Computed values

- SiClF<sub>2</sub>_ad → SiF<sub>2</sub>_ad + Cl_ad on PtSi (011) (Si-terminated, axes b < a < c): RPBE//rev-vdW-DF2 (remark: not checked against measurements) reaction energy (each species adsorbed separately) -0.13 eV
- a-SiO<sub>2</sub> (4.1 OH/nm²), reaction O-H* + HfCp(OMe)3 → O-Hf(C5H5)(OMe)2* + MeOH (HfCp(OMe)3 = (cyclopentadienyl)trimethoxohafnium), supercell area of 1.45 nm²: optB88-vdW//r2SCAN+rVV10 (remark: not checked against measurements; one patch of a glass that a learned potential made; the slab has a lower form) reaction energy (from the separated reactants to the adsorbed products) -1.89 eV, reaction energy (from the separated reactants to the separated products) -1.27 eV, desorption energy of the gaseous product 0.62 eV
- TiN(111), with a full layer of NH in the places of the next N, reaction N-H* + MoO2Cl2 → N-MoO2Cl* + HCl (first ligand exchange), surface supercell of 0.93 nm²: RPBE//r2SCAN+rVV10 (remark: not checked against measurements) reaction energy (from the separated reactants to the separated products, at the best site found) -0.10 eV
- elementary step CH<sub>3</sub>CH* → CH<sub>3</sub>C* + H* on the Si-terminated (210) surface of HfSi (cell with b < c < a): optB88-vdW//rev-vdW-DF2 (remark: not checked against measurements) reaction energy (each species adsorbed separately) 0.40 eV
- native oxide of Co metal (wurtzite CoO(0001) model, 5.7 bridging OH groups per nm²), reaction [C2H3O2]* + MoO2Cl2 → Cl* + [C2H3O2]MoO2Cl* at a full inhibitor layer of acetic acid (bound by AcOH + OH* → C2H3O2* + H2O; 5.7 per nm²), supercell area of 1.40 nm²: r2SCAN+rVV10 (remark: not checked against measurements; in the adsorbed product the ligand only bridges to the surface) reaction energy (from the separated reactants to the adsorbed products) -0.98 eV
- the reaction RuO(C6H6)* → Ru(C6H6)* + O* on Ru(10-15): RPBE//rev-vdW-DF2 (remark: this method puts whole depositions too far uphill; a bond is so stretched that an adsorbate may be little more than its pieces) reaction energy (each species adsorbed separately) -0.73 eV
- the reaction cyclo[CCCCCH(O)CH]* → CCHCH(O)CCC* on Mo(110): rev-vdW-DF2 (remark: not checked against measurements) reaction energy (each species adsorbed separately) -0.83 eV
- adsorbate-free Si<sub>0.5</sub>Ge<sub>0.5</sub>(100) with p(2×2) dimer buckling, reaction SiHCl3 → SiHCl2* + Cl*, supercell area of 1.22 nm²: rev-vdW-DF2//r2SCAN+rVV10 (remark: not checked against measurements; one random arrangement of the alloy) reaction energy (from the separated reactants to the adsorbed products) -1.82 eV
- clean CoSi<sub>2</sub>(111) terminated by a Si-Co-Si trilayer, reaction Hf(NMe2)4 → Hf(NMe2)3* + NMe2* (Hf(NMe2)4 = tetrakis(dimethylamido)hafnium), supercell area of 1.10 nm²: r2SCAN+rVV10 (remark: not checked against measurements) reaction energy (from the separated reactants to the adsorbed products) -3.67 eV
- the reaction CH3OH* → CH3O* + H* on Ir(111) precovered with 13.6 F per nm², 1.03 nm² cell: RPBE//rev-vdW-DF2 (remark: not checked against measurements) reaction energy (each species adsorbed separately) 1.25 eV
- dissociation of adsorbed CH2CNHC into adsorbed CH2CNC and H on Co(0001): optB88-vdW//rev-vdW-DF2 (remark: not checked against measurements) reaction energy (each species adsorbed separately) 0.04 eV
- bare Cu(111), reaction HfCp(NMe2)3 → C11H22HfN3* + H* (by C-H scission; HfCp(NMe2)3 = (cyclopentadienyl)tris(dimethylamido)hafnium) at a full inhibitor layer of 1,2,4-triazole (bound by triazole → C2H2N3* + ½ H2; 5.4 per nm²), 1.48 nm² cell: optB88-vdW//r2SCAN+rVV10 (remark: not checked against measurements; the inhibitors move aside, over an unknown barrier) reaction energy (from the separated reactants to the adsorbed products) -1.61 eV